Computed values

## loss of one H atom from adsorbed BHCl$_2$ to the Ir(111) surface, leaving BCl$_2$* and H*
harmonic transition-state theory on rev-vdW-DF2 results
remark: this method missed its lab check on barriers; the saddle is mainly another motion than the bond's breaking
log10 of the forward rate constant in s⁻¹ (200 °C): 11.3
log10 of the forward rate constant in s⁻¹ (300 °C): 11.6
log10 of the forward rate constant in s⁻¹ (400 °C): 11.9
log10 of the backward rate constant in s⁻¹ (300 °C, per site at unit coverages): 4.6
log10 of the reaction probability per collision from the gas (300 °C): 0.0

## Si(100)-(2×1), with one F on each dimer atom, one impact of a neutral 25 eV Ar atom, incident along the normal, aimed at a point 0.1 Å from the highest atom, which is F, on a line that passes 0.11 Å from F 1.5 Å above the top and 0.60 Å from Si at the top, slab at 0 K, depths below the host's highest atom, negative above it
r2SCAN molecular dynamics results
remark: one trajectory, not a mean
distance from the projectile to its nearest atom (at 1.2 fs): 3.22 Å
distance from the projectile to its nearest atom (at 7.1 fs): 2.57 Å
distance from the projectile to its nearest atom (at 13.1 fs): 1.94 Å
distance from the projectile to its nearest atom (at 19.9 fs): 1.52 Å
distance from the projectile to its nearest atom (at 21.6 fs): 1.52 Å
distance from the projectile to its nearest atom (at 47 fs): 3.40 Å